SevenNet-0 (machine-learned potential) run on rhombohedral Ga2PdSc4Zn (space group R-3m, rhombohedral) finished: lowest zone-center optical phonon frequency (negative if imaginary) = 47.25 cm^-1
LDA run on monoclinic Cl4GeMn (space group C2/m, monoclinic) finished: lowest zone-center optical phonon frequency (negative if imaginary) = 64.61 cm^-1
MACE-MPA-0 (machine-learned potential) run on tetragonal LaO2TeY (space group I4mm, tetragonal) finished: lowest zone-center optical phonon frequency (negative if imaginary) = 53.27 cm^-1
PET-OMat-S (machine-learned potential) run on CaLa2As2 (space group P4/mbm) finished: lowest zone-center optical phonon frequency (negative if imaginary) = 66.83 cm^-1
PBEsol run on TiCoSn (space group Pnma) finished: lowest zone-center optical phonon frequency (negative if imaginary) = 61.63 cm^-1
PET-OMat-S+D3(BJ) (machine-learned potential) run on monoclinic Hf2Pt3S7Se3 (space group Cm, monoclinic) finished: lowest zone-center optical phonon frequency (negative if imaginary) = 32.82 cm^-1
PBEsol run on tetragonal Cu4PdPt4 (space group I4/mmm, tetragonal) finished: lowest zone-center optical phonon frequency (negative if imaginary) = 64.01 cm^-1
PET-OMat-S (machine-learned potential) run on PtPdCu2 (space group Fm-3m) finished: lowest zone-center optical phonon frequency (negative if imaginary) = 128.9 cm^-1
PBEsol run on Mg4RhNi (space group I422) finished: lowest zone-center optical phonon frequency (negative if imaginary) = 69.86 cm^-1
MACE-MPA-0 (machine-learned potential) run on hexagonal GeIrTi (space group P-6m2, hexagonal) finished: lowest zone-center optical phonon frequency (negative if imaginary) = 91.77 cm^-1
PET-OMat-S (machine-learned potential) run on MnFeCoNi (space group P3m1) finished: lowest zone-center optical phonon frequency (negative if imaginary) = 126.4 cm^-1
PET-OMAD-S (machine-learned potential) run on triclinic Br3CsIn (space group P-1, triclinic) finished: lowest zone-center optical phonon frequency (negative if imaginary) = 28.95 cm^-1
PBEsol run on tetragonal Si6VW2 (space group I4/mmm, tetragonal) finished: lowest zone-center optical phonon frequency (negative if imaginary) = 118.8 cm^-1
SG4 run on monoclinic Cs2Se4Sn2Sr (space group C2/m, monoclinic) finished: lowest zone-center optical phonon frequency (negative if imaginary) = 29.88 cm^-1
SevenNet-0 (machine-learned potential) run on monoclinic CoNi2Sn4 (space group C2/m, monoclinic) finished: lowest zone-center optical phonon frequency (negative if imaginary) = 69.18 cm^-1
PBEsol run on tetragonal Al2Au7Mg (space group I4/mmm, tetragonal) finished: lowest zone-center optical phonon frequency (negative if imaginary) = 48.20 cm^-1
SevenNet-0 (machine-learned potential) run on tetragonal AgAuSc (space group P4/mmm, tetragonal) finished: lowest zone-center optical phonon frequency (negative if imaginary) = 51.06 cm^-1
PET-OMat-S (machine-learned potential) run on orthorhombic CrFe2Rh3 (space group Cmmm, orthorhombic) finished: lowest zone-center optical phonon frequency (negative if imaginary) = 104.8 cm^-1
PBEsol run on Mg2Pt4Pd2B (space group I4/mmm) finished: lowest zone-center optical phonon frequency (negative if imaginary) = 60.36 cm^-1
BLYP run on cubic BiLaNi (space group F-43m, cubic) finished: lowest zone-center optical phonon frequency (negative if imaginary) = 89.15 cm^-1
MACE-MPA-0 (machine-learned potential) run on hexagonal Fe3VZr2 (space group P63/mmc, hexagonal) finished: lowest zone-center optical phonon frequency (negative if imaginary) = 67.61 cm^-1
PBEsol run on monoclinic CaI4Li2 (space group C2/m, monoclinic) finished: lowest zone-center optical phonon frequency (negative if imaginary) = 32.88 cm^-1
MACE-MPA-0 (machine-learned potential) run on hexagonal Al2Fe3Si (space group P63/mmc, hexagonal) finished: lowest zone-center optical phonon frequency (negative if imaginary) = 97.46 cm^-1
PBEsol run on Ti3Ru (space group Cmcm) finished: lowest zone-center optical phonon frequency (negative if imaginary) = 124.6 cm^-1